crystal & symmetry & system & functional & remark & result & measured \\
\hline
InAl3S4 & P63mc & +3% biaxial strain in the (0001) plane, other dimensions held & HSE06+D3 & - & mean distance to the nearest neighbour 2.390 Å; shortest distance from Al to its first shell of neighbours 2.354 Å; longest distance from Al to its first shell of neighbours 2.577 Å & - \\
rhombohedral Cd$_4$HgTe$_5$ & R3m, #160 & - & LDA & doubtful: it includes the strain energy of another functional's geometry & energy of formation -0.3 eV/atom & - \\
monoclinic SnRh & C2/m, #12 & - & r2SCAN & - & density 10.58 g/cm³; mean distance to the nearest neighbour 2.700 Å; lattice constant a 9.612 Å; lattice constant b 3.367 Å; lattice constant c 4.410 Å; β of the conventional cell 102.8 ° & - \\
monoclinic C$_{10}$H$_{10}$Br$_2$O$_2$ & Cc, #9 & P = 2 GPa & r²SCAN+D3(BJ) & doubtful & mean electron mass 4.04 m_e & - \\
Y2Ru3Li & R-3m & - & r2SCAN & - & density of states within about 0.2 eV of the Fermi level 1.016 states/eV per atom & - \\
monoclinic V$_2$Sc$_2$O$_7$ & C2/m, #12 & non-spin-polarized & SCAN & doubtful: it includes the strain energy of another functional's geometry & energy relative to the ferromagnetic start 437.7 meV per V atom & - \\
HfSi2O6 & C222 & - & r2SCAN & - & volume 17 Å³/atom & - \\
LiLuF4 & P2/c & - & LDA+SOC & - & theoretical smallest direct gap 6.246 eV & LiLuF4 (scheelite, I41/a): band gap = 10.4 eV (single crystal) \\